Calculated properties

At the DFT-HSE06 level, vanadium substituting for Ti in tausonite (SrTiO3) (remark: less sure for a partly filled d or f shell; the host's gap is unsure; this method missed its lab check) shows a (+/0) thermodynamic transition level above the valence band edge of 1.73 eV, a (+/0) thermodynamic transition level below the conduction band edge of 1.60 eV, a (0/-) thermodynamic transition level above the valence band edge of 2.44 eV and a (0/-) thermodynamic transition level below the conduction band edge of 0.89 eV.
At the r2SCAN+rVV10 with HSE06 band edges level, O_Te in α-GeTe (remark: spin-orbit coupling matters here, and is left out; this method missed its lab check) shows a (0/3-) thermodynamic transition level above the valence band edge of 0.28 eV and a (0/3-) thermodynamic transition level below the conduction band edge of 0.44 eV.
At the r2SCAN with HSE06 band edges level, Co_i in C-type Dy2O3 (remark: a lower state may be missing; less sure for a partly filled d or f shell; the host's gap may be too narrow) shows a (3+/2+) thermodynamic transition level above the valence band edge of 1.22 eV, a (3+/2+) thermodynamic transition level below the conduction band edge of 4.23 eV, a (2+/+) thermodynamic transition level above the valence band edge of 2.53 eV, a (2+/+) thermodynamic transition level below the conduction band edge of 2.92 eV, a (+/-) thermodynamic transition level above the valence band edge of 4.64 eV and a (+/-) thermodynamic transition level below the conduction band edge of 0.81 eV.
At the DFT-HSE06 level, La_Al–Ga_Al in corundum (Al2O3) (lowest-energy configuration for each charge state) (remark: its two charges lie on unlike sites or axes; not checked against measurements) shows a (+/0) thermodynamic transition level above the valence band edge of 0.84 eV, a shift per unit pressure of the (+1/0) defect level measured from the valence band edge, ET − EV of -3 meV/GPa and a ∂(E_CBM − ε(+1/0))/∂P of 55 meV/GPa.
At the DFT-HSE06 level, P on O's site in beta-Ga2O3 in C2/m (on the O site with 4 Ga neighbours at a mean 2.01 Å, and after taking an electron on the O site with 3 Ga neighbours at a mean 1.87 Å, net spin 0 μB at charge +7 and 1 μB at charge +6) (remark: it has rearranged away from the named sites; the same atoms are lower as another defect; one charge is never the lowest (negative U); an unsure charge correction) shows a (7+/6+) thermodynamic transition level above the valence band edge of 1.67 eV and a (7+/6+) thermodynamic transition level below the conduction band edge of 2.54 eV.
At the DFT-HSE06 level, Sn on Zn's site in zinc-blende ZnS in F-43m (remark: the host's gap may be too narrow) shows a (2+/+) thermodynamic transition level above the valence band edge of 1.61 eV, a (2+/+) thermodynamic transition level below the conduction band edge of 1.77 eV, a (+/0) thermodynamic transition level above the valence band edge of 1.85 eV and a (+/0) thermodynamic transition level below the conduction band edge of 1.53 eV.
At the DFT-r2SCAN level, F_O–Al_Si in tetragonal ZrSiO4 in No. 141 (lowest-energy configuration for each charge state) (remark: one charge would lose its carrier to a band; not checked against measurements) shows a (0/-) thermodynamic transition level above the valence band edge of 5.28 eV, a shift per unit pressure of the (0/-1) defect level measured from the valence band edge, ET − EV of 30 meV/GPa and a ∂(E_CBM − ε(0/-1))/∂P of -2 meV/GPa.
At the DD-RSH-CAM level, Gd on Hf's site in HfZrO4 in P21 (an ordered alloy) (remark: this method missed its lab check; 4f levels left out) shows a (+/-) thermodynamic transition level above the valence band edge of 1.53 eV and a (+/-) thermodynamic transition level below the conduction band edge of 5.19 eV.
At the r2SCAN with HSE06 band edges level, Pt_Si in orthorhombic Si2CN4 in No. 41 (remark: spin-orbit coupling matters here, and is left out; less sure for a partly filled d or f shell; the host's gap may be too narrow) shows a (+/0) thermodynamic transition level above the valence band edge of 0.94 eV, a (+/0) thermodynamic transition level below the conduction band edge of 4.84 eV, a (0/-) thermodynamic transition level above the valence band edge of 2.32 eV, a (0/-) thermodynamic transition level below the conduction band edge of 3.45 eV, a (-/2-) thermodynamic transition level above the valence band edge of 3.56 eV and a (-/2-) thermodynamic transition level below the conduction band edge of 2.21 eV.
At the DD-r2SCAN level, H_i–Ti_Al in wurtzite AlN in No. 186 (N↑ − N↓ equivalent to 0 μB at q = 0 and 1 μB at q = -1) shows a (0/-) thermodynamic transition level above the valence band edge of 4.54 eV and a (0/-) thermodynamic transition level below the conduction band edge of 2.11 eV.
At the dielectric-dependent range-separated hybrid r2SCAN level, Sb_Se in free-standing monolayer 1T-SnSe2 (remark: such values missed their lab check) shows a (+/-) thermodynamic transition level above the valence band edge of 1.61 eV, a (+/-) thermodynamic transition level below the conduction band edge of 0.75 eV and an ε(+1/-1) vs. vacuum of -5.43 eV.
According to DFT-r2SCAN, V_In–Mo_In in bixbyite In2O3 (6-fold O-coordinated In site (mean distance 2.19 Å) and 6-fold O-coordinated In site (mean distance 2.19 Å), total magnetic moment 1 μB for q = +3 and 0 μB for q = +2) (remark: one charge is never the lowest (negative U); this method missed its lab check) has a (3+/2+) thermodynamic transition level above the valence band edge of 0.58 eV and a (3+/2+) thermodynamic transition level below the conduction band edge of 1.09 eV.
At the DFT-HSE06 level, Ru_i in orthorhombic PbZrO3 in No. 55 (remark: a lower state may be missing; less sure for a partly filled d or f shell; the host's gap is unsure; this method missed its lab check) shows a (+/0) thermodynamic transition level above the valence band edge of 2.64 eV, a (+/0) thermodynamic transition level below the conduction band edge of 1.28 eV, a (0/2-) thermodynamic transition level above the valence band edge of 3.26 eV and a (0/2-) thermodynamic transition level below the conduction band edge of 0.66 eV.
At the DD-RSH-CAM level, Rh on Ti's site in tetragonal PbTiO3 in P4mm (remark: less sure for a partly filled d or f shell) shows a (+/0) thermodynamic transition level above the valence band edge of 0.52 eV, a (+/0) thermodynamic transition level below the conduction band edge of 3.34 eV, a (0/-) thermodynamic transition level above the valence band edge of 1.04 eV and a (0/-) thermodynamic transition level below the conduction band edge of 2.82 eV.
According to G0W0 from r2SCAN + r2SCAN relaxation energies, W_i in ordered inverse spinel Zn2SnO4 in No. 91 (remark: a lower state may be missing; the guest may have taken a host atom's site; spin-orbit coupling matters here, and is left out; less sure for a partly filled d or f shell; an unsure finite-size correction; the host's gap may be too narrow; not converged with the cell's size; not checked against measurements) has a (6+/5+) thermodynamic transition level above the valence band edge of 1.06 eV.
According to DFT-HSE06, C on Si's site next to Sc on Si's site in 4H-SiC in P63mc (in its lowest form at each charge) (remark: its two charges lie on unlike sites or axes; not checked against measurements) has a (0/-) thermodynamic transition level above the valence band edge of 1.14 eV, a shift per unit pressure of the (0/-1) defect level measured from the valence band edge, ET − EV of -29 meV/GPa and a ∂(E_CBM − ε(0/-1))/∂P of 32 meV/GPa.
According to DD-PBE0 on r2SCAN geometries, an interstitial Zn solute atom in amorphous Si:H with c_H = 10 at.% (averaged over the lowest-energy site in each cell) (remark: not checked against measurements; a learned potential made the glass; charge or spin leaves the guest in some cells; an electronic state is unsure; a charge between them is left out, as it didn't stay on the guest) has a (2+/0) thermodynamic transition level above the valence band edge of 0.28 eV.
According to DFT-HSE06, Na_Al in cubic ordered Ga0.875Al0.125As in No. 216 (atomically ordered alloy) (remark: spin-orbit coupling matters here, and is left out; may be too deep; a charge may not be stable; a less sure level) has a (-/2-) thermodynamic transition level above the valence band edge of 0.61 eV and a (-/2-) thermodynamic transition level below the conduction band edge of 0.87 eV.
According to r2SCAN+rVV10 with HSE06 band edges, W_i in tetragonal ordered Ga0.5Al0.5Sb in No. 115 (atomically ordered alloy) (remark: a lower state may be missing; spin-orbit coupling matters here, and is left out; less sure for a partly filled d or f shell) has a (+/0) thermodynamic transition level above the valence band edge of 0.52 eV and a (+/0) thermodynamic transition level below the conduction band edge of 0.58 eV.
At the DFT-HSE06 level, Mn_Ga–Cd_Ga in wurtzite GaN in No. 186 (lowest-energy configuration for each charge state) (remark: not checked against measurements) shows a (+/0) thermodynamic transition level above the valence band edge of 0.89 eV, a shift per unit pressure of the (+1/0) defect level measured from the valence band edge, ET − EV of 5 meV/GPa and a ∂(E_CBM − ε(+1/0))/∂P of 33 meV/GPa.
At the DFT-HSE06 level, Re_Cd in wurtzite CdS in No. 186 (remark: spin-orbit coupling matters here, and is left out; less sure for a partly filled d or f shell) shows a (3+/2+) thermodynamic transition level above the valence band edge of 0.43 eV, a (3+/2+) thermodynamic transition level below the conduction band edge of 1.80 eV, a (2+/+) thermodynamic transition level above the valence band edge of 0.97 eV, a (2+/+) thermodynamic transition level below the conduction band edge of 1.26 eV, a (+/0) thermodynamic transition level above the valence band edge of 1.91 eV and a (+/0) thermodynamic transition level below the conduction band edge of 0.32 eV.
At the DD-RSH-CAM level, Pb on Al's site in InAl3P4 in P-43m (an ordered alloy) (remark: spin-orbit coupling matters here, and is left out; this method missed its lab check) shows a (+/0) thermodynamic transition level above the valence band edge of 1.83 eV, a (+/0) thermodynamic transition level below the conduction band edge of 0.72 eV, a (0/-) thermodynamic transition level above the valence band edge of 2.24 eV and a (0/-) thermodynamic transition level below the conduction band edge of 0.31 eV.
According to DFT-HSE06, Rh_Y in rhombohedral YOF (remark: less sure for a partly filled d or f shell; the host's gap may be too narrow) has a (2+/+) thermodynamic transition level above the valence band edge of 1.72 eV, a (2+/+) thermodynamic transition level below the conduction band edge of 4.92 eV, a (+/0) thermodynamic transition level above the valence band edge of 2.12 eV, a (+/0) thermodynamic transition level below the conduction band edge of 4.52 eV, a (0/-) thermodynamic transition level above the valence band edge of 2.71 eV and a (0/-) thermodynamic transition level below the conduction band edge of 3.93 eV.
At the DFT-r2SCAN level, an extra Co atom in amorphous La2O3 (mean over cells' lowest sites) (remark: not checked against measurements; a learned potential made the glass) shows a (2+/+) thermodynamic transition level above the valence band edge of 1.51 eV.
At the DD-PBE0 on r2SCAN geometries level, a single interstitial Rh atom in a-Zn2SiO4 (averaged over the lowest-energy site in each cell) (remark: not checked against measurements; a learned potential made the glass) shows a (3+/+) thermodynamic transition level above the valence band edge of 2.82 eV, a (+/0) thermodynamic transition level above the valence band edge of 4.27 eV and a (0/-) thermodynamic transition level above the valence band edge of 4.51 eV.
According to DD-RSH-CAM, Gd_Ti in tetragonal BaTiO3 in No. 99 (remark: the perfect host is probably unstable at 0 K; set by a bond between the host's own atoms, which hardly bind the guest; this method missed its lab check; 4f levels left out) has a (+/-) thermodynamic transition level above the valence band edge of 1.01 eV and a (+/-) thermodynamic transition level below the conduction band edge of 3.30 eV.
According to r2SCAN with HSE06 band edges, Pt_i in C-type La2O3 (remark: a lower state may be missing; spin-orbit coupling matters here, and is left out; less sure for a partly filled d or f shell; r2SCAN misplaces the host's 4f levels; an unsure finite-size correction; the host's gap may be too narrow) has a (4+/2+) thermodynamic transition level above the valence band edge of 1.40 eV and a (4+/2+) thermodynamic transition level below the conduction band edge of 3.52 eV.
According to r2SCAN+rVV10+SOC, (NH3)_Se in free-standing monolayer 2H-WSe2 (remark: the same atoms are lower as another defect; such values missed their lab check) has a (+/0) thermodynamic transition level above the valence band edge of 0.13 eV, a (+/0) thermodynamic transition level below the conduction band edge of 1.28 eV, an ε(+1/0) vs. vacuum of -4.96 eV, a (0/-) thermodynamic transition level above the valence band edge of 1.42 eV, a (0/-) thermodynamic transition level below the conduction band edge of -0.01 eV and an ε(0/-1) vs. vacuum of -3.67 eV.
At the DFT-r2SCAN level, an extra Ir atom in borosilicate glass with four B to 15 Si (mean over cells' lowest sites) (remark: not checked against measurements; the glass is a bond-switching model) shows a (2+/+) thermodynamic transition level above the valence band edge of 1.07 eV, a (+/0) thermodynamic transition level above the valence band edge of 2.16 eV and a (0/-) thermodynamic transition level above the valence band edge of 4.20 eV.
According to DD-RSH-CAM, Rh_In in cubic ordered In0.75Al0.25As in No. 215 (atomically ordered alloy) (remark: spin-orbit coupling matters here, and is left out; less sure for a partly filled d or f shell; a charge may not be stable) has a (2+/+) thermodynamic transition level above the valence band edge of 0.02 eV, a (2+/+) thermodynamic transition level below the conduction band edge of 1.14 eV, a (+/0) thermodynamic transition level above the valence band edge of 0.25 eV and a (+/0) thermodynamic transition level below the conduction band edge of 0.91 eV.
According to DD-RSH-CAM, Rh_Nb in trigonal LiNbO3 (remark: less sure for a partly filled d or f shell; a lower state may be missing) has a (2-/3-) thermodynamic transition level above the valence band edge of 4.97 eV and a (2-/3-) thermodynamic transition level below the conduction band edge of 1.22 eV.
At the DFT-HSE06 level, Na_Ga in cubic ordered Ga0.25Al0.75P in No. 215 (atomically ordered alloy) (remark: not converged with the cell's size) shows a (+/0) thermodynamic transition level above the valence band edge of 0.13 eV and a (+/0) thermodynamic transition level below the conduction band edge of 2.17 eV.